Computed values

clean (111) surface of rhodium, surface Rh atom (bonded to 9 Rh, and to Mo of the adsorbate; 0.1 Å above the adsorbate-free surface's top heavy atom) beside the adsorbed product of the step MoF6 → MoF5* + F*, coverage 1.01 × 10¹⁴ cm⁻²
functional: r2SCAN+rVV10
remark: the product may have lower forms
smallest bonded Rh–Rh distance: 2.67 Å
largest bonded Rh–Rh distance: 2.78 Å
Rh–Mo(ads) bond length: 2.25 Å